First-principles data

InAgF₄ (space group No. 119) by r2SCAN+rVV10 => volume 18 Å³/atom
CrMn₃O₆ (space group No. 206) by PBE0 => calculated least direct gap 3.67 eV, density 5.06 g/cm³
K3VSe4 (space group Cmc21), no spin by DFT-PBE => formation energy -1.0 eV/atom
MnTl₂TeO₆ (space group No. 163) by r2SCAN+rVV10 => calculated band gap 1.2 eV